DFT results

Formula	Symmetry	Theory	Remark	Energy of formation [eV per atom]
In2B4N3P3	C222	DFT-LDA	-	-0.2
ScTa2Ga4	I4/mmm	MS2	-	-0.4
Sc4AsP2Te	Cmmm	SG4	-	-1.4
Ba2Zn2OSe2F2	I4/mmm	r²SCAN	-	-2.4
ZrNiAgAl	P-6m2	SevenNet-0 (machine-learned potential)	-	-0.3
TiZr2	P6/mmm	RPA@PBEsol	doubtful: it includes the strain energy of another functional's geometry	0.1
BaAg2HfSe2S2	C2	rev-vdW-DF2	-	-1.1
YTiRu2	P4/mmm	SCAN+rVV10	-	-0.6